Calculations on monoclinic ordered Hg$_{0.5}$Zn$_{0.5}$S (Cm) ([010] axis strained uniaxially by +3%) with Stillinger-Weber (force field) yield a strain energy per atom of 5.284 meV per atom and a uniaxial stress σ (positive in tension) of 2.519 GPa. With GFN1-xTB (tight binding), we obtain for wurtzite InP (P63mc) (+4.5% uniaxial strain along [0001], other dimensions held) a strain energy per atom of 19.89 meV per atom and a uniaxial stress σ (positive in tension) of 5.130 GPa. With GGA-PBEsol, we obtain for corundum-type gallium oxide (under biaxial strain of +1.2% in the (0001) plane) a strain energy per atom of 3.951 meV per atom and an avg. in-plane stress (+ = tension) of 5.344 GPa. Calculations on tetragonal SnCSi$_{6}$ (P$\bar{4}$2m) (under biaxial strain of -1% in the (001) plane) with GFN1-xTB (tight binding) yield a strain energy per atom of 1.632 meV per atom and an avg. in-plane stress (+ = tension) of -1.322 GPa.